With r2SCAN+rVV10, we obtain for AlV (space group Cm) a mean density of states in a window of roughly ±0.2 eV centred on E_F of 0.715 states/eV per atom.
Calculations on NiPdGe₂Si₂ (space group R3̄m) with DFT (PBEsol) yield a mean density of states in a window of roughly ±0.2 eV centred on E_F of 0.352 states/eV per atom, a G_Hill of 24.36 GPa, a Young's modulus E in the Hill approximation of 68.89 GPa, a c11 of 170.7 GPa, a c12 of 117.4 GPa and a c13 of 112.2 GPa.